HSE06 hybrid DFT predicts that CdGa4In (space group #119) (remark: doubtful: the cell and its end members may not have kept one structure) has an energy relative to the composition-weighted average of InGa2 and CdGa2 in their Fd-3m forms of 1.234 meV/atom.